First-principles data

PET-OMat-S (machine-learned potential) run on La2NiTiO6 (11-20) surface (space group R-3, #148), 5.6 Å film (remark: not the ground state) finished: surface energy = 0.84 J/m^2
HSE run on MgIr2O6 (space group P42/mnm), (001) surface, 13.9 Å film (remark: doubtful: it includes the strain energy of another functional's geometry) finished: surface energy = 2.10 J/m^2
r²SCAN run on Ga2AsSb (100) surface (space group P21, #4), 7.6 Å film finished: surface energy = 0.26 J/m^2
r²SCAN run on β-SrHN (010) surface, 9.7 Å film finished: surface energy = 0.85 J/m^2
DFT-LDA run on WRhPt (110) surface (space group I4mm, #107), 9.7 Å film (remark: doubtful: it includes the strain energy of another functional's geometry) finished: surface energy = 3.37 J/m^2
HSE run on Cs2HgSnTe4 (100) surface (space group I-42m, #121), 13.5 Å film finished: surface energy = 0.14 J/m^2
r²SCAN run on In2GaNSb2 (11-20) surface (space group P3m1, #156), 10.3 Å film finished: surface energy = 0.13 J/m^2
HSE run on Y3MnAl3Si2 (10-10) surface (space group P-62m, #189), 11.8 Å film (remark: not the ground state; doubtful: it includes the strain energy of another functional's geometry) finished: surface energy = 1.36 J/m^2
MACE-MPA-0 (machine-learned potential) run on Ti2AgCu3 (11-20) surface (space group P3m1, #156), 8.1 Å film finished: surface energy = 1.12 J/m^2
DFT-LDA run on Hf4Fe (100) surface (space group I4/m, #87), 3.8 Å film (remark: doubtful: it includes the strain energy of another functional's geometry) finished: surface energy = 2.59 J/m^2
r²SCAN run on K2VCl3F (010) surface (space group Immm, #71), 4.9 Å film (remark: not the ground state) finished: surface energy = 0.28 J/m^2
WC run on Sc4Co2Au (space group R-3m), (0001) surface, 14.2 Å film (remark: doubtful: it includes the strain energy of another functional's geometry) finished: surface energy = 1.27 J/m^2
SevenNet-0 (machine-learned potential) run on USiS (100) surface (space group P4/nmm, #129), 3.7 Å film finished: surface energy = 0.92 J/m^2
GGA-PBEsol run on Na3ErCl6 (010) surface (space group P21/c, #14), 7.3 Å film finished: surface energy = 0.23 J/m^2
HSE run on V9W (space group P21/m), (010) surface, 8.4 Å film (remark: doubtful: it includes the strain energy of another functional's geometry) finished: surface energy = 2.71 J/m^2
optB88-vdW run on FePt2Ni2 (11-20) surface (space group R3m, #160), 8.0 Å film (remark: doubtful: it includes the strain energy of another functional's geometry) finished: surface energy = 2.42 J/m^2
BLYP run on Ti6BP2 (10-10) surface (space group P-62m, #189), 16.9 Å film (remark: doubtful: it includes the strain energy of another functional's geometry) finished: surface energy = 1.84 J/m^2
PET-MAD-S 1.6 (machine-learned potential) run on Au5Ag4Al (110) surface (space group P4/mmm, #123), 8.3 Å film finished: surface energy = 1.01 J/m^2
GGA-PBEsol run on Ba3Mg2 (101) surface (space group P4/mmm, #123), 16.8 Å film finished: surface energy = 0.51 J/m^2
r²SCAN run on SrMg2F6 (11-20) surface (space group P-31m, #162), 7.9 Å film (remark: doubtful: it includes the strain energy of another functional's geometry) finished: surface energy = 0.79 J/m^2
r2SCAN+SOC run on HfZrZn4 (100) surface (space group Immm, #71), 6.4 Å film finished: surface energy = 1.84 J/m^2
HSE run on IrCo2Cu2Al5 (010) surface (space group C2/m, #12), 8.0 Å film (remark: doubtful: it includes the strain energy of another functional's geometry) finished: surface energy = 1.82 J/m^2
AM05 run on Co2AuCu3Sn6 (11-20) surface (space group P312, #149), 7.0 Å film (remark: doubtful: it includes the strain energy of another functional's geometry) finished: surface energy = 1.12 J/m^2
MACE-MPA-0 (machine-learned potential) run on LiLaGe2 (space group Pnma), (001) surface, 21.5 Å film finished: surface energy = 0.91 J/m^2